Calculated properties

amorphous In-Ga-Zn oxide (In:Ga:Zn = 3:2:1), O atom (bonded to 2 In and 1 Ga at 1.80 to 2.26 Å), defect-free, quenched sample 6 | LAK on r2SCAN geometries (remark: such values missed their lab check; a learned potential made the glass) | ¹⁷O quadrupole coupling constant (C_Q): 4.98 MHz
2H-WS2 (space group P63/mmc), vacancy of S, net spin 0 μB at charge 0 and 1 μB at charge -1 | HSE (remark: from an extrapolated curve; such barriers missed their lab check, and real ones can be far lower) | height of the crossing point above the initial-state minimum in the configuration coordinate diagram, electron capture at q = 0: 0.28 eV
Zn adatom on Rh(110) | transition-state theory on RPBE with PBEsol's prefactor (remark: the same calculation in r2SCAN+rVV10 missed its lab check on barriers; the prefactor is assumed, and may be tenfold off) | k$_{ex}$ per path, adatom ↔ surface atom (T = 25 °C): 0.062 s⁻¹ | k$_{ex}$ per path, adatom ↔ surface atom (T = 100 °C): 33 s⁻¹ | k$_{ex}$ per path, adatom ↔ surface atom (T = 250 °C): 41000 s⁻¹ | k$_{ex}$ per path, adatom ↔ surface atom (T = 400 °C): 2.2e+06 s⁻¹
amorphous InGaZnO$_4$ surface with 6.9 OH groups per nm², band of the rock of CH3 bonded to Si (the 3rd highest in wavenumber of 3 such; one mode per cell) at the reacting site after the step O-H* + SiMe3(NMe2) → O-SiMe3* + HNMe2, slab model with a cell area of 1.2 nm² | rev-vdW-DF2 (remark: such values missed their lab check in r2SCAN+rVV10; one small patch, and a learned potential made the glass; the product may have lower forms) | harmonic normal-mode frequency: 641 cm^-1
AlN(0001) with 75% F coverage relative to the top-layer Al sites, intact adsorbed SiH2Cl2, adsorbed at a surface density of 1.00 × 10¹⁴ per cm² | r2SCAN on r2SCAN+rVV10 geometries (remark: the slab has an unscreened polarization field; at best metastable, as a reacted form is lower; a bond of the surface opens) | vacuum-level shift upon adsorption (vs. the adsorbate-free surface): 0.26 eV
a free-standing (100) film of 6 cation layers cut from polar orthorhombic (Pca21) HfO2, polar axis c, 1×2 cell, bare, doped with 2 Lu for Hf and 1 O vacancy per 51 Å² cell, dopants in the middle layers | r2SCAN+rVV10 (remark: not checked against measurements; the doped film is only metastable; includes a rearrangement of a face) | energy of solution of Lu from cubic bixbyite Lu$_2$O$_3$, releasing monoclinic HfO$_2$: 0.645 eV per Lu | magnitude of the change in the vacuum-level step ΔE$_{vac}$ due to doping: 0.37 eV
Ag substituting for Al at the Σ3 (111)[1-10] symmetric tilt grain boundary in CsCl-type RuAl, 3.24 solute atoms per nm² | r2SCAN + Landauer transport (remark: this method missed its lab check on pure metals' clean boundaries; may not be converged) | solute contribution to the specific grain boundary resistance: -0.41 fΩ m² | specific resistance (resistance × area): 1.09 fΩ m² | average reflection probability R: 60.3 % | Landauer–Büttiker conductance per unit area: 0.5511 ×10¹⁵ S/m²
amorphous indium gallium zinc oxide with an atomic ratio of In:Ga:Zn = 2:3:1, Zn atom (bonded to 4 O; 3.74 Å from the defect) at interstitial H (charge +1; as a hydroxyl; nearest metals Ga at 2.6 Å, Ga at 2.6 Å, In at 2.7 Å, Zn at 2.8 Å and Ga at 2.8 Å) | LAK on r2SCAN geometries (remark: such values missed their lab check; a learned potential made the glass; includes a lasting rearrangement of the glass) | ⁶⁷Zn NQCC (C_Q): 27.7 MHz
molybdenite (molybdenum disulphide) (space group P6$_3$/mmc, hexagonal), defect pair of an O-on-S substitution and a Ti-on-Mo substitution, 2H phase, experimental lattice parameters, -2 charge state, Cs symmetry | r²SCAN | bond length r(O–Ti) in the defect centre: 2.018 Å | total spin magnetic moment: 0 μB
alpha-aluminum oxide (space group R-3c, rhombohedral), Li-on-Al substitution, charge -1, spin 1/2, about C1 symmetry, nucleus: Al with 6 O at 1.86 to 1.95 Å, 1.92 Å from the atom with the most spin | PBEsol on HSE06 geometries (remark: the isotropic part lacks core polarization) | isotropic component of the aluminum-27 hyperfine interaction: -13.3 MHz | ²⁷Al anisotropic hyperfine constant b (A∥ = a + 2b): 0.66 MHz
alpha-quartz SiO2 (space group P3221), Ga on Si's site next to Zr on Si's site, net spin 2 μB at charge +1 and 1 μB at charge 0, in a metastable form at charge 0 | HSE (remark: it has rearranged away from the named sites; the same atoms are lower as another defect; such values missed their lab check) | Franck–Condon shift d$_{FC}$ in charge state 0, from the geometry of charge state +1: 2.77 eV
H* on Co-precovered, Al/Co-terminated CoAl(110) (17.6 Co*/nm²), periodic surface cell of 0.91 square nanometres | rev-vdW-DF2 | shortest H–Co bond length between adsorbate and surface: 1.75 Å
gaseous Ir(C4H6), name: (butadiene)iridium | G0W0@ωB97X-D3(BJ)//ωB97X-D3(BJ) (remark: not checked against measurements) | binding energy of occupied level 19 counted down from the HOMO, degenerate levels counted once: 26.0 eV
the transition state of the gas-phase ligand exchange B(CH3)3 + Si(CH3)3(N(CH3)2) → B(CH3)2(N(CH3)2) + Si(CH3)4, singlet path | ωB97X-D3(BJ) | bond-forming Si···C distance: 2.09 Å | Si–C Mayer bond order (forming bond): 0.76
Zn-doped InAlP$_2$ (P-4m2, 3.12% of Al sites substituted, 3.4×10²⁰ cm⁻³), ordered alloy phase, periodic dopants in the neutral charge state, undoped r2SCAN lattice vectors, spin-orbit effects omitted | r²SCAN (remark: not checked against measurements) | scattering potential of the dopant for valence band holes (product of cell volume and r.m.s. matrix element, wave vector change 0.48 Å⁻¹, 0.17 eV from the band edge): 140 eV Å³
Ni2Si (space group Pnma), added Nb atom, having taken the site of one Ni, which it pushed off | r²SCAN | Bader charge on Nb: 1.19 e | local magnetic moment on Nb: 0 μB | relaxation volume: 27.3 Å³ | shortest Nb-Si interatomic distance: 2.52 Å | shortest Nb-Ni interatomic distance: 2.65 Å
the aqueous oxidation of the Si-Si bond of SiF3-Si(OH)3 (a cluster model of silicon) by peracetic acid, 3 further explicit waters, etchant at 1 mol/L, multistep oxidation | LC-ωPBE-D3(BJ)/SMD//B3LYP-D4 (remark: this method missed its lab check) | Gibbs energy change ΔG for forming the prereaction complex from the separated reactants at 25 °C: 13.4 kJ/mol | Gibbs free energy difference ΔG at 25 °C of transition state 1 (Si-O formation accompanied by H transfer) with respect to the sum of the isolated reactants: 27.4 kJ/mol | G$_{rel}$ of the intermediate (adduct, 25 °C, separated reactants as reference): 15.7 kJ/mol | Gibbs free energy of TS2 (Si–O formation, Si–Si and O–O cleavage, H transfer) relative to the separated reactants at 25 °C: 53.8 kJ/mol | Gibbs free energy change from the separated reactants to the product complex at 25 °C: -566.1 kJ/mol
Al3Hf (space group I4/mmm), free-standing 2.35 nm thick (112) film, D022 structure, 10 atomic layers | PBEsol on rescaled r2SCAN geometries (remark: this method missed its lab check on elements' work functions) | Φ: 4.08 eV
cubic yttria, defect pair of a Ge-on-Y substitution and a Zr-on-Y substitution, charge +1, spin 1/2, on the Y site with 6 O at a mean 2.28 Å and the Y site with 6 O at a mean 2.28 Å, about C1 symmetry, nucleus: Zr with 6 O at 2.00 to 2.21 Å, part of the defect, 3.87 Å from the atom with the most spin | r2SCAN on HSE06 geometries (remark: this charge is never the stable one) | ⁹¹Zr quadrupole coupling constant C$_Q$: -42.7 MHz | Voronoi atomic spin population ρ: 0.006 electrons
film of HfO$_2$ on SiO$_2$-covered Si(110), O atom (bonded to 4 Hf at 2.10 to 2.38 Å; 2.7 Å from the defect's centre; 4.2 Å into the amorphous HfO2 from the SiO2/HfO2 interface nearest the channel's lower face) at an O vacancy (charge 0; 4.8 Å into the amorphous HfO2 from the SiO2/HfO2 interface nearest the channel's upper face) in a stack | PBEsol ΔSCF on HSE06 geometries (remark: atoms' shifts narrowly missed their lab check; one small model of the interface; includes this model's interface dipole) | final-state (screening) part of the O 1s shift relative to the mean line inside the amorphous SiO$_2$ on the channel's upper face without the defect: -1.36 eV
Ba-site-substituted BaTiO$_3$ in the perovskite structure (2 Pb per 8 f.u.), one SQS realization, zero-stress geometry, s.g. Cm | r2SCAN+rVV10 (remark: not checked against measurements) | average Pb bond length: 2.714 Å | shortest bond distance involving lead: 2.527 Å | effective number of nearest neighbors around Pb: 9.6 | maximum deviation of lead from its ideal crystallographic position: 0.36 Å | average Ba bond length: 2.822 Å | shortest bond distance involving barium: 2.743 Å
C$_2$H$_6$ on the Al-terminated (100) surface of NiAl | optB88-vdW//rev-vdW-DF2 (remark: the same calculation in rev-vdW-DF2 missed its lab check) | chemisorption or physisorption energy (negative if bound): -0.23 eV | formation energy w.r.t. CH$_4$(g) + H$_2$(g): 0.49 eV
a-Ga-Zn-O (Ga:Zn = 1:1) containing an O_i defect, charge -2, as an oxide ion, with O bonded to Ga at 1.86 Å, Ga at 1.86 Å, Zn at 1.95 Å | r²SCAN (remark: a learned potential made the glass) | highest harmonic vibrational frequency of the defect atoms (host fixed): 715 cm^-1 | q$_{Bader}$ of that O: -1.33 e
gaseous Cr(CO)4(PH3)⁺, cation of: tetracarbonyl(phosphine)chromium | ωB97M-V//ωB97X-D3(BJ) (remark: a ground state's spin is unsure) | spin multiplicity of the ground state: 4
monoclinic ZrO2 (space group P21/c), C on O's site next to La on Zr's site, in its lowest form at each charge | r²SCAN (remark: not checked against measurements) | relaxation volume in charge state +3 with the Fermi level at the valence band maximum: 9.4 Å³ | defect relaxation volume in charge state +3 at E$_F$ = E$_{CBM}$: 9.7 Å³ | strain derivative of the defect formation energy, dE_f/dε, for biaxial tension in the (001) plane, q = +3, E$_F$ at the VBM: -264 meV/% | linear coefficient of E$_f$(ε) for uniaxial stress in the [100] direction, ε > 0 in tension, charge state +3, ε$_F$ at the VBM: 30 meV/%
Ga-Zn-O in the amorphous phase (Ga:Zn at. ratio 1:2), Zn atom (with a share of the trapped electrons; neighbours O at 2.02, 2.03 and 2.16 Å; nearest metal Zn at 2.34 Å; 2.7 Å from the defect) at interstitial H (charge -1; as a hydroxyl; nearest metals Zn at 2.4 Å, Zn at 2.4 Å, Zn at 2.4 Å, Zn at 2.7 Å and Ga at 2.9 Å) | r²SCAN (remark: such values missed their lab check; a learned potential made the glass; it may ionize in a larger cell; metals trap two of the electrons, and in HSE06 such forms are almost never as stable as charge +1; includes a lasting rearrangement of the glass) | ⁶⁷Zn NQCC (C_Q): -20.6 MHz | asymmetry η$_Q$ of the quadrupole coupling tensor: 0.70
hexagonal lanthana (space group P-3m1, trigonal), Ni-on-La substitution, charge +1, spin 2, about Cs symmetry, nucleus: La with 7 O at 2.37 to 2.76 Å, 3.93 Å from the atom with the most spin, mean of 2 alike | PBEsol on HSE06 geometries (remark: a lower, rearranged state exists) | Voronoi atomic spin population ρ: 0.007 electrons
bare CoSi2(111), ending in a Si-Co-Si trilayer, C atom (bonded to 3 H and N; one of 8 alike) of intact adsorbed Hf(NMe2)4, coverage 0.91 per nm² | RPBE ΔSCF on r2SCAN+rVV10 geometries (remark: not checked against measurements) | core-level C 1s binding-energy shift (relative to C bonded to 3 H and N in gaseous Hf(NMe2)4, a mean over 8 such atoms, after adding the adsorbate-free surface's work function): -0.36 eV
Si–O bond cleavage in SiF$_3$-OHf(OH)$_3$ (hafnium silicate cluster model) by HF in aqueous solution, with 3 extra explicit water molecules and 1 M etchant, via an associative route | LC-ωPBE-D3(BJ)/SMD//B3LYP-D4 (remark: this method missed its lab check; the change with temperature is unreliable; the metal has fewer neighbors than in many solids, so may react far more easily than its film; the metal may hold too few waters; forms with a further bridge, which can be much lower, were left out) | log10(k$_{Eyring}$/s⁻¹) per bond at 80 °C with 1 mol/L etchant: 6.9
silicon-I, defect pair of Au at a substitutional site and Sn at a substitutional site, charge +1, spin 1, about C3v symmetry, nucleus: Si with 3 Si at 2.34 to 2.36 Å and 1 Au at 2.42 Å, 2.42 Å from the atom with the most spin, mean of 3 alike | HSE (remark: the ground state is unsure; the isotropic part lacks core polarization) | ²⁹Si a$_{iso}$: -32.1 MHz | ²⁹Si anisotropic HFCC A$_{aniso}$ (A∥ = A$_{iso}$ + 2A_aniso): -15.4 MHz
amorphous indium gallium zinc oxide with an atomic ratio of In:Ga:Zn = 1:1:4, O atom (bonded to 2 Ga and 2 Zn; to 2 Ga and 1 Zn without the defect; 3.27 Å from the defect) at an O vacancy (charge 0; the missing O was bonded to 2 Ga and 2 Zn; nearest metals Ga at 1.5 Å, Ga at 1.6 Å, Zn at 2.5 Å, Zn at 2.8 Å and Zn at 3.3 Å) | r²SCAN (remark: such values missed their lab check; a learned potential made the glass; includes a lasting rearrangement of the glass) | ¹⁷O quadrupole coupling constant (C_Q): 3.96 MHz | asymmetry η$_Q$ of the quadrupole coupling tensor: 0.66
cubic diamond (carbon), Ni at a substitutional site, charge +1, spin 1/2, about C2v symmetry, nucleus: C with 3 C at 1.51 to 1.52 Å and 1 Ni at 1.78 Å, 1.78 Å from the atom with the most spin, mean of 2 alike | PBEsol on HSE06 geometries | isotropic ¹³C hyperfine coupling constant: -4.47 MHz | ¹³C anisotropic hyperfine parameter b (A∥ = a + 2b): -0.22 MHz | Voronoi atomic spin population ρ: 0.004 electrons